Within DFT-PBEsol, Ba2CoO6P (space group No. 225) is found to have an E_f of -2.08 eV atom⁻¹. Within SevenNet-l3i5 (machine-learned potential), Co2NiW (space group No. 119) is found to have an E_f of -0.13 eV atom⁻¹. Within DFT-r2SCAN, rubidium niobate (RbNbO3) (space group No. 160) is found to have an E_f of -2.70 eV atom⁻¹. Within PET-OMat-S (machine-learned potential), tungsten disilicide (WSi2) (space group No. 62) is found to have an E_f of -0.29 eV atom⁻¹. In the lab, WSi2 (I4/mmm) shows a formation enthalpy of -22.168 kcal/mol (298 K). manganese disulfide (MnS2) (space group No. 186) was studied in DFT (LDA), where its E_f equals -0.63 eV atom⁻¹. As measured, MnS2 (hauserite, Pa-3) has a formation enthalpy of -223.8 kJ/mol (298.15 K). ClCoTe (space group No. 12) was studied in rev-vdW-DF2, where its E_f equals -0.47 eV atom⁻¹. Ge4La2MnNi3 (space group No. 115) was studied in DFT-r2SCAN, where its E_f equals -0.69 eV atom⁻¹. Within DFT-PBEsol, Mo5N3W (space group No. 156) is found to have an E_f of -0.35 eV atom⁻¹.